With hybrid DFT (HSE06), we obtain for MgSe$_6$SnZr$_2$ [R3, rhombohedral] a calculated least direct gap of 1.41 eV. With Meep, on r²SCAN, we obtain for NORe$_3$ [P6$_3$mc, hexagonal] a wire-grid extinction ratio at 365 nm of 46.3 dB and a wire-grid transmittance at 365 nm of 60 %. With DFT (r2SCAN), we obtain for KO$_6$RbTa$_2$ [R3m, rhombohedral] an electronic permittivity by r2SCAN of 4.85. Calculations on As$_2$GaK$_7$ [Immm, orthorhombic] (wavelength: 555, thickness: 200) with DFT (r2SCAN) yield a least plasma energy over polarisations of 0.98 eV, a ratio of the second-greatest to the greatest of the three principal plasma energies of 0.41, a width of the clear window above the lowest plasmon of 0.00 eV, a reflectance at 555 nm of 9 %, a plasmonic quality −ε1/ε2 at 555 nm of 0.00 and a lightness L* of 38.